HSE06 gives C6H12Cl2MnN4O2 (space group P21/c, #14) a theoretical band gap of 5.01 eV.